Calculated properties

Q: What does LDA give for orthorhombic ZrRhPdCu (Pmmm, no. 47)?
A: The average DOS within approximately ±0.2 eV of the Fermi level is 0.193 states/eV per atom and the avg. Fermi velocity vF is 4.268 10⁵ m/s.

Task: estimate the rev-vdW-DF2 result for Mo2TiPtSe8 (P2/m) (at 2 GPa).
Answer: average DOS within approximately ±0.4 eV of the Fermi level 0.660 states/eV per atom

Q: What does r²SCAN give for tetragonal Nb5Mn (P4/mmm, no. 123) ([100] axis strained by +2%, remaining dimensions unchanged)?
A: The average DOS within approximately ±0.2 eV of the Fermi level is 0.961 states/eV per atom, the elastic strain energy is 5.733 meV atom⁻¹ and the uniaxial stress (tension positive) is 5.463 GPa.

Q: What does r²SCAN give for tetragonal TaW6Nb (P4/mmm, no. 123)?
A: The bulk modulus K is 287 GPa.